formula & symmetry & case & functional & remark & result & experiment \\
\hline
RbLiRuF6 & P312 & - & r²SCAN+rVV10 & doubtful: it includes the strain energy of another functional's geometry & E_form -2.6 eV atom⁻¹ & - \\
CaAu2In2 & I4/mmm & (1 0 0) facet, 8.6-Å-thick slab & HISS & - & workfunction 4.0 eV & - \\
PdAu2In & I-4m2 & neutral vacancy on the gold sublattice (site 2 of 2), relative to the pure elements, supercell of 32 atoms & PBEsol & - & defect formation enthalpy ΔHf 0.5 eV & - \\
Mg4IrPdGe2 & P-6m2 & neutral Mg vacancy (next to 3 Ge, 1 Ir, 4 Mg and 3 Pd), 32-atom cell, from the pure elements & r2SCAN & - & defect formation enthalpy ΔHf 0.6 eV & - \\
LiAuP2 & C2/m & antimony dopant on a phosphorus site, 5% Sb doping & HSE06 & - & length of lattice vector a 9.299 Å; b-axis length 3.294 Å; c 5.734 Å; average of the 6 shortest interatomic distances from the doping site 2.708 Å; relative change in volume per atom 1.775 % & - \\
chalcopyrite AgGaSe2 & I-42d & - & r2SCAN & - & length of lattice vector a 6.014 Å; c 11.00 Å & a = 5.96 Å \\
CrGa2Sb2 & Ibam & - & LDA & - & net magnetic moment μ 0.4 μ_B/atom & - \\
Zn5S2SeTe2 & I-4m2 & - & Stillinger-Weber (force field) & - & compression modulus 86 GPa & - \\
GaAl4P2As3 & I-4m2 & (1 0 0) facet, 7.9-Å-thick slab & GAM & - & calculated minimum direct band gap 1.887 eV & - \\
Li2TlAsI6 & R-3 & - & HSE12s & - & electron effective mass 0.53 mₑ & - \\
In2Si2P3Br3 & - & cadmium dopant on an indium site in a sheet, 16.7% Cd doping & HLE16 & doubtful & workfunction 7.1 eV & - \\
ordered GaP0.2As0.8 & I-4m2 & - & HSE06 & - & V/N 22 Å3/atom & - \\
ordered V3W0.5Mo0.5 & Amm2 & iron dopant on a molybdenum site, 1 out of 4 & HSE06 & - & D(E) averaged from about 0.4 eV below to about 0.4 eV above EF 0.843 states/eV per atom & - \\
La2Rh3Ge & R-3m & In substituting for Ge, 1 in 4 & HSE06 & - & substitution energy 0.8 eV & - \\
Ag8In2Ga & C2/m & - & optB88-vdW & - & D(E) averaged from about 0.4 eV below to about 0.4 eV above EF 0.281 states/eV per atom & - \\
ordered Pt2Ge0.5Si0.5 & P4/mmm & neutral platinum-on-germanium antisite, relative to the pure elements, supercell of 24 atoms & r²SCAN+SOC & - & defect formation enthalpy ΔHf 2.1 eV & - \\
Mg5HgO6 & C2/m & - & HSE06+D3(BJ) & - & calculated band gap Eg 3.1 eV & - \\
dihafnium selenide & - & (0001)-cut slab, about 12 Å thick, with tin in place of the outermost hafnium & HSEsol & - & calculated band gap Eg 0.0 eV & - \\
TiAu4 & I4/m & (1 0 1) facet, 16.9-Å-thick slab & PET-OMat-S (machine-learned potential) & - & surface energy per unit area 1.4 J/m^2 & - \\
Co3CuAl4 & P4/mmm & cadmium dopant on an aluminum site (13-fold site), 1 out of 16 & MS-B86bl & - & D(E) averaged from about 0.4 eV below to about 0.4 eV above EF 0.362 states/eV per atom & - \\
Zr6AuSn2 & P31m & neutral Au-on-Sn antisite, 27-atom cell & HSE06 & - & D(E) averaged from about 0.4 eV below to about 0.4 eV above EF 0.792 states/eV per atom & - \\
TiNb2Ga4 & I4/mmm & neutral vacancy on the gallium sublattice, simulation box of 28 atoms & HISS & - & D(E) averaged from about 0.4 eV below to about 0.4 eV above EF 0.354 states/eV per atom & - \\
HfAg3S4 & P-43m & zirconium dopant on a hafnium site, 1 out of 4 & r2SCAN & - & length of lattice vector a 6.106 Å; average of the 4 shortest interatomic distances from the doping site 2.419 Å; relative change in volume per atom -0.102 % & - \\
tin monosulfide & Cmc21 & atomically thin sheet, 1 ML & r²SCAN+rVV10 & - & ⟨dNN⟩ 2.569 Å; thickness between the outermost atoms 2.961 Å; length of lattice vector a 3.963 Å; b-axis length 4.341 Å & - \\